{"formula": "TiVP", "sg": "P-62m", "xc": "DFT (PBEsol)", "E_f [eV per atom]": -1.09}
{"formula": "Au2CaP2Sr", "sg": "Imm2, No. 44", "xc": "PET-OMat-S (machine-learned potential)", "E_f [eV per atom]": -0.90}